Computed values

With DFT (PBEsol), we obtain for Co$_2$FeRh$_6$Ti$_3$ (space group C2/m) (remark: not the ground state) a formation energy of -0.50 eV/atom.
Calculations on Pt$_2$RhRu$_3$ (space group P3m1) with DFT (PBEsol) yield a formation energy of 0.00 eV/atom.
With DFT (r2SCAN), we obtain for Al$_3$La$_4$O$_{10}$ (space group I4/mmm) a formation energy of -3.52 eV/atom.
Calculations on MnIr2Co (space group I-4m2) with DFT (PBEsol) yield a formation energy of -0.09 eV/atom.
Calculations on MoNa$_4$N$_2$SO (space group P1) with DFT (r2SCAN) yield a formation energy of -1.08 eV/atom.
With DFT (PBEsol), we obtain for In2GaAl2As5 (space group Imm2) a formation energy of -0.30 eV/atom.
With vdW-DF3-opt2, we obtain for GaAl3As3Sb (space group Amm2) (remark: doubtful: it includes the strain energy of another functional's geometry) a formation energy of -0.34 eV/atom.
With HSE06+D3(BJ), we obtain for ordered In$_{0.875}$Ga$_{0.125}$Se$_{0.625}$S$_{0.375}$ (space group Pm) (remark: doubtful: it includes the strain energy of another functional's geometry) a formation energy of -0.63 eV/atom.